Relaxed structures from a DFT study of the etch step (*Si)2(*SiCl)SiCl + Cl(g) → (*Si)(*SiCl)SiCl2 + *Si• (Cl• breaking the Si-Si back bond; biaxially strained by -2%) on Si(100)-(2×1), with one Cl on each dimer atom

They can include metastable forms and reference structures, such as a clean host or a free molecule. Learned potentials proposed many of the starting structures, and made any amorphous part.

A slab (Cl9H16Si56, net moment 1 μB), relaxed in r2SCAN+rVV10 with the first 32 atoms held:
81
Lattice="10.6541 0 0 0 10.6541 0 0 0 25" pbc="T T F"
H 0.789 0.789 6.004
H 6.115 0.788 6
H 1.874 1.874 6.004
H 7.203 1.876 6
H 3.453 3.453 6.004
H 8.778 3.451 6
H 4.538 4.538 6.004
H 9.866 4.539 6
H 0.788 6.115 6
H 6.116 6.116 6.004
H 1.876 7.203 6
H 7.201 7.201 6.004
H 3.451 8.778 6
H 8.78 8.78 6.004
H 4.539 9.866 6
H 9.865 9.865 6.004
Si 0 0 6.927
Si 5.327 0 6.927
Si 2.663 2.663 6.927
Si 7.99 2.663 6.927
Si 0 5.327 6.927
Si 5.327 5.327 6.927
Si 2.663 7.99 6.927
Si 7.99 7.99 6.927
Si 3.995 1.332 8.286
Si 9.322 1.332 8.286
Si 1.332 3.995 8.286
Si 6.659 3.995 8.286
Si 3.995 6.659 8.286
Si 9.322 6.659 8.286
Si 1.332 9.322 8.286
Si 6.659 9.322 8.286
Si 7.97 0.025 9.666
Si 5.348 2.651 9.66
Si 10.624 2.689 9.666
Si 2.642 5.349 9.668
Si 8.003 5.312 9.668
Si 0.03 7.967 9.659
Si 5.309 8.004 9.669
Si 2.69 10.621 9.663
Si 1.328 1.324 10.949
Si 4.008 4.009 10.974
Si 6.655 6.657 10.993
Si 9.337 9.323 10.956
Si 6.657 1.349 11.107
Si 9.311 4.003 11.118
Si 1.328 6.655 11.118
Si 3.989 9.298 11.119
Si 0.007 0 12.309
Si 2.672 2.653 12.282
Si 8.023 7.989 12.306
Si 5.315 5.337 12.359
Si 5.326 0 12.493
Si 7.965 2.692 12.541
Si 10.653 5.329 12.537
Si 2.657 7.965 12.557
Si 1.411 3.92 13.75
Si 6.754 9.301 13.746
Si 9.394 1.307 13.772
Si 3.905 1.353 13.766
Si 9.256 6.707 13.832
Si 1.258 9.363 13.811
Si 6.563 4.063 13.865
Si 4.053 6.596 13.874
Si 2.159 0.47 15.039
Si 0.501 2.192 15.032
Si 5.832 7.609 15.035
Si 8.487 10.211 15.021
Si 4.815 3.033 15.073
Si 7.485 5.84 15.097
Si 10.144 8.492 15.054
Si 3.442 4.992 15.507
Cl 1.564 5.435 16.319
Cl 5.502 2.204 16.822
Cl 5.345 8.506 16.822
Cl 2.607 0.029 16.993
Cl 8.08 0.028 16.975
Cl 10.585 2.581 16.965
Cl 8.112 5.339 16.99
Cl 10.557 8.165 17.042
Cl 4.555 5.397 17.241

A slab (Cl9H16Si56, net moment 1 μB), relaxed in r2SCAN+rVV10 with the first 32 atoms held:
81
Lattice="10.6541 0 0 0 10.6541 0 0 0 27.5" pbc="T T F"
H 0.789 0.789 6.004
H 6.115 0.788 6
H 1.874 1.874 6.004
H 7.203 1.876 6
H 3.453 3.453 6.004
H 8.778 3.451 6
H 4.538 4.538 6.004
H 9.866 4.539 6
H 0.788 6.115 6
H 6.116 6.116 6.004
H 1.876 7.203 6
H 7.201 7.201 6.004
H 3.451 8.778 6
H 8.78 8.78 6.004
H 4.539 9.866 6
H 9.865 9.865 6.004
Si 0 0 6.927
Si 5.327 0 6.927
Si 2.663 2.663 6.927
Si 7.99 2.663 6.927
Si 0 5.327 6.927
Si 5.327 5.327 6.927
Si 2.663 7.99 6.927
Si 7.99 7.99 6.927
Si 3.995 1.332 8.286
Si 9.322 1.332 8.286
Si 1.332 3.995 8.286
Si 6.659 3.995 8.286
Si 3.995 6.659 8.286
Si 9.322 6.659 8.286
Si 1.332 9.322 8.286
Si 6.659 9.322 8.286
Si 7.97 0.025 9.666
Si 5.348 2.651 9.66
Si 10.624 2.689 9.666
Si 2.642 5.349 9.668
Si 8.003 5.312 9.668
Si 0.03 7.967 9.659
Si 5.309 8.004 9.669
Si 2.69 10.621 9.663
Si 1.328 1.324 10.949
Si 4.008 4.009 10.974
Si 6.655 6.657 10.993
Si 9.337 9.323 10.956
Si 6.657 1.349 11.107
Si 9.311 4.003 11.118
Si 1.328 6.655 11.118
Si 3.989 9.298 11.119
Si 0.007 0 12.309
Si 2.672 2.653 12.282
Si 8.023 7.989 12.306
Si 5.315 5.337 12.359
Si 5.326 0 12.493
Si 7.965 2.692 12.541
Si 10.653 5.329 12.537
Si 2.657 7.965 12.557
Si 1.411 3.92 13.75
Si 6.754 9.301 13.746
Si 9.394 1.307 13.772
Si 3.905 1.353 13.766
Si 9.256 6.707 13.832
Si 1.258 9.363 13.811
Si 6.563 4.063 13.865
Si 4.053 6.596 13.874
Si 2.159 0.47 15.039
Si 0.501 2.192 15.032
Si 5.832 7.609 15.035
Si 8.487 10.211 15.021
Si 4.815 3.033 15.072
Si 7.485 5.84 15.097
Si 10.144 8.492 15.054
Si 3.442 4.992 15.506
Cl 1.564 5.436 16.319
Cl 5.502 2.204 16.822
Cl 5.345 8.506 16.822
Cl 2.607 0.029 16.993
Cl 8.08 0.028 16.975
Cl 10.585 2.581 16.965
Cl 8.112 5.339 16.99
Cl 10.556 8.165 17.042
Cl 4.555 5.397 17.241
